B2 Ti1 W1 in No. 38 by DFT-r2SCAN -> ΔE_f -0.82 eV atom⁻¹
C3 Si2 V1 in No. 36, ordering with Cmc21 symmetry, 33% of pairs unlike by DFT-PBEsol -> cell volume per atom 10.6 Å³ per atom
Ag1 Bi1 Ca1 in No. 194 by DFT-PBEsol -> ΔE_f -0.54 eV atom⁻¹
Ti2MoGe6 in C222 by DFT-r2SCAN -> ΔE_f -0.30 eV atom⁻¹